With DFT-r2SCAN, we obtain for RbScSSe (R3m) (on the lattice of KScSSe) a B0 of 62 GPa.
Calculations on PbY₆Ge₃Si₄ (P1, No. 1) with DFT-r2SCAN yield a volume of 22 Å³ per atom.